Calculated properties

| Compound | Case | Functional | Remark | Core-level Ge 3d5/2 binding energy (from the vacuum level of the adsorbate-free surface, calibrated to one measured line) [eV] | Core-level Ge 3d5/2 binding-energy shift (relative to the substrate's own line) [eV] |
|---|---|---|---|---|---|
| p(2×2) asymmetric-dimer reconstruction of clean Ge(100) | surface Ge atom (bonded to 3 Ge, and to I of the adsorbate; 0.6 Å below the adsorbate-free surface's top heavy atom; one of 3 alike) beside intact adsorbed HfI4, coverage = 0.78/nm2 | PBEsol ΔSCF on r2SCAN+rVV10 geometries | its lab check passed, but had no case like this; a 3p hole stands in for the 3d one | 34.01 | 0.19 |